Calculated properties

Ag9CuIn2Sn4 in Cm, +1% uniaxial strain along [100] by PBEsol -> longest Cu bond length in the first coordination shell 3.372 Å, mean ε<sub>trans</sub> -0.333 %
intermetallic Ag<sub>2</sub>Cu<sub>3</sub>InSn<sub>2</sub> in Pm, -1% biaxial strain in the (100) plane by r2SCAN -> longest Cu bond length in the first coordination shell 2.914 Å, relative change in the (100) interplanar spacing 1.128 %
intermetallic CoCu<sub>2</sub>Al in Immm, +0.75% biaxial strain in the (001) plane by PBEsol -> longest Cu bond length in the first coordination shell 2.895 Å, relative change in the (001) interplanar spacing -0.470 %
CoCuSi<sub>2</sub> (cobalt copper silicide) in Pmn2<sub>1</sub>, -1.5% biaxial strain in the (100) plane by PBE -> longest Cu bond length in the first coordination shell 2.708 Å
Cu3Se2 in Cmm2, -3.6% biaxial strain in the (001) plane by r2SCAN -> longest Cu bond length in the first coordination shell 2.575 Å, relative change in the (001) interplanar spacing 4.754 %
BaH2Cu3V2O10 in C2/m, +1% biaxial strain in the (010) plane by PBEsol -> longest Cu bond length in the first coordination shell 1.990 Å, relative change in the (010) interplanar spacing -1.264 %
W3MoIr2Cu2 in Pm, +1.5% biaxial strain in the (010) plane by r2SCAN -> longest Cu bond length in the first coordination shell 2.881 Å, relative change in the (010) interplanar spacing -1.026 %
intermetallic Ru<sub>2</sub>IrCuAl<sub>4</sub> in Pmmm, +2.25% biaxial strain in the (100) plane by PBE -> longest Cu bond length in the first coordination shell 3.007 Å, relative change in the (100) interplanar spacing -1.666 %
intermetallic CuZn<sub>4</sub> in C2/m, +2% uniaxial strain along [100] by PBE -> longest Cu bond length in the first coordination shell 2.728 Å, mean ε<sub>trans</sub> -0.434 %
intermetallic AgCuPdSn in Pm, -2.4% biaxial strain in the (100) plane by r2SCAN -> longest Cu bond length in the first coordination shell 3.179 Å, relative change in the (100) interplanar spacing 3.338 %
Cu2SiP2 in Pmmm by r2SCAN -> longest Cu bond length in the first coordination shell 2.617 Å
intermetallic Au<sub>7</sub>Cu<sub>3</sub> in C2, -1.5% biaxial strain in the (100) plane by PBE -> longest Cu bond length in the first coordination shell 3.106 Å, relative change in the (100) interplanar spacing 2.570 %
CuGaW<sub>2</sub>O<sub>8</sub> (copper gallium tungsten oxide) in P2, +1.5% biaxial strain in the (100) plane by PBEsol -> longest Cu bond length in the first coordination shell 2.199 Å, relative change in the (100) interplanar spacing -1.488 %
MnCuB<sub>8</sub> (manganese copper boride) in C2/m, at 6 GPa by PBEsol -> longest Cu bond length in the first coordination shell 2.316 Å, volumetric strain -2.550 %
intermetallic Ag<sub>3</sub>Cu<sub>3</sub>Sn<sub>2</sub> in Pm, -1% biaxial strain in the (001) plane by PBE -> longest Cu bond length in the first coordination shell 3.373 Å, relative change in the (001) interplanar spacing 1.811 %
intermetallic Cu<sub>3</sub>Al<sub>5</sub> in Pmm2 by PBE -> longest Cu bond length in the first coordination shell 2.845 Å
Cu<sub>3</sub>CSe in Pmmm by PBE -> longest Cu bond length in the first coordination shell 2.004 Å
AgCu3As4S4 in Pm, -2% biaxial strain in the (001) plane by PBEsol -> longest Cu bond length in the first coordination shell 2.379 Å, relative change in the (001) interplanar spacing 1.731 %
intermetallic Ni<sub>4</sub>AuCuSn<sub>2</sub> in Amm2, -0.5% uniaxial strain along [100] by PBEsol -> longest Cu bond length in the first coordination shell 2.833 Å, mean ε<sub>trans</sub> 0.207 %
CuAlF4 in Cmmm by PBE+D3(BJ) -> longest Cu bond length in the first coordination shell 2.171 Å
Ag2CuO3 in C2/c, +1.5% uniaxial strain along [100] by PBEsol -> longest Cu bond length in the first coordination shell 1.913 Å, mean ε<sub>trans</sub> -0.756 %
CuPd<sub>5</sub>P<sub>2</sub>As<sub>2</sub> in Fmm2, -1.2% biaxial strain in the (010) plane by PBEsol -> longest Cu bond length in the first coordination shell 2.836 Å, relative change in the (010) interplanar spacing 1.397 %
intermetallic Ag<sub>5</sub>CuSn<sub>2</sub> in Pmm2 by r2SCAN -> longest Cu bond length in the first coordination shell 3.018 Å
Be3Cu in C2/m, -3% biaxial strain in the (010) plane by LDA -> longest Cu bond length in the first coordination shell 2.786 Å, relative change in the (010) interplanar spacing 4.829 %
intermetallic PtCu<sub>3</sub> in C2/m, -1.5% biaxial strain in the (100) plane by r2SCAN -> longest Cu bond length in the first coordination shell 2.691 Å, relative change in the (100) interplanar spacing 1.280 %
intermetallic CoCu in C2/m, +1.6% uniaxial strain along [100] by PBE -> longest Cu bond length in the first coordination shell 2.601 Å, mean ε<sub>trans</sub> -0.580 %
CoNi2Cu3 in Pmmm, -3% uniaxial strain along [010] by PBE -> longest Cu bond length in the first coordination shell 2.652 Å, mean ε<sub>trans</sub> 1.295 %
CuSiO<sub>3</sub> (copper metasilicate) in Pmn2<sub>1</sub>, at 2 GPa by PBE+D3(BJ) -> longest Cu bond length in the first coordination shell 1.857 Å, volumetric strain -5.298 %
CuAgAs2S2 in Pmc2_1 by PBEsol -> longest Cu bond length in the first coordination shell 2.411 Å
intermetallic Ag<sub>2</sub>CuSn in Pmm2 by PBEsol -> longest Cu bond length in the first coordination shell 2.951 Å
La-123 (La-123), +2% biaxial strain in the (001) plane by PBEsol -> longest Cu bond length in the first coordination shell 2.096 Å, relative change in the (001) interplanar spacing -1.615 %
intermetallic Mg<sub>6</sub>CuSn in Amm2, +1% biaxial strain in the (001) plane by PBE -> longest Cu bond length in the first coordination shell 3.541 Å, relative change in the (001) interplanar spacing -1.099 %